| Formula | Symmetry | System | Functional | Result | observed |
|---|---|---|---|---|---|
| rhombohedral GaAs | #166 | - | r²SCAN | unit-cell parameter a 4.009 Å; c-axis length 19.90 Å | - |
| PtSSe | - | P_{S} center in a sheet, 1/12 substitution | PBEsol | unit-cell parameter a 3.623 Å; z_max − z_min of the atomic positions 2.570 Å; average bond length at the dopant site (3 nearest neighbors) 2.342 Å; areal strain based on area per atom 0.451 % | - |
| hexagonal close-packed Ni | - | - | PBE | unit-cell parameter a 2.482 Å; c-axis length 4.087 Å; density ρ 8.940 g/cm3; avg. NN distance rNN 2.482 Å; closest atom–atom distance 2.482 Å | a = 2.495, c = 4.088 Å (α, hcp, 298 K); Ni (cubic, Fm-3m): density = 8.9 g/cm³ (293 K) |
| In2GaAsSb2 | P3m1 | - | PBEsol | unit-cell parameter a 4.416 Å; c-axis length 21.65 Å | - |
| rhombohedral ordered Mg0.8Zn0.2O | #166 | - | PBE | unit-cell parameter a 3.018 Å; c-axis length 36.91 Å; density ρ 4.151 g/cm3; avg. NN distance rNN 2.126 Å; average distance between Zn and its 6 nearest neighbours 2.165 Å | - |
| tetragonal CdO | #136 | - | PBEsol | unit-cell parameter a 6.118 Å; c-axis length 3.640 Å; density ρ 6.260 g/cm3; avg. NN distance rNN 2.166 Å; closest atom–atom distance 2.166 Å | CdO (Fm-3m): density = 8 g/cm³ |
| monoclinic Sn4Ge3 | #12 | - | PBE | unit-cell parameter a 13.47 Å; lattice parameter b 4.367 Å; c-axis length 6.740 Å; density ρ 6.455 g/cm3; avg. NN distance rNN 2.920 Å; lattice angle β of the conventional cell 116.0 ° | - |
| monoclinic ordered Ga0.25Al0.75N | #8 | Pb_{Al} center (site 2 of 3), 16.7% lead, +2.4% biaxial epitaxial strain on (001), i.e. {10-11} referred to the hexagonal parent cell | PBEsol | unit-cell parameter a 11.77 Å; lattice parameter b 3.205 Å; c-axis length 5.545 Å; average bond length at the dopant site (4 nearest neighbors) 2.213 Å; ΔV/V (per-atom volumes) 4.462 % | - |
| hexagonal InPd2La | #194 | Sr_{La} center, 1/8 substitution | PBEsol | unit-cell parameter a 4.621 Å; c-axis length 9.260 Å; average bond length at the dopant site (8 nearest neighbors) 3.137 Å; ΔV/V (per-atom volumes) 0.287 % | - |
| MgBrI | - | Te substituting for I in a sheet, 1 in 12 | PBEsol | unit-cell parameter a 3.960 Å; z_max − z_min of the atomic positions 3.333 Å; average bond length at the dopant site (3 nearest neighbors) 2.872 Å; areal strain based on area per atom -1.163 % | - |
| orthorhombic SnTiS4 | #74 | - | PBE | unit-cell parameter a 6.982 Å; lattice parameter b 7.424 Å; c-axis length 10.38 Å; density ρ 3.641 g/cm3; avg. NN distance rNN 2.482 Å; average distance between Ti and its 6 nearest neighbours 2.461 Å | - |
| monoclinic Al6GaScN8 | #12 | - | PBEsol | unit-cell parameter a 9.215 Å; lattice parameter b 4.177 Å; c-axis length 8.230 Å; lattice angle β of the conventional cell 116.5 ° | - |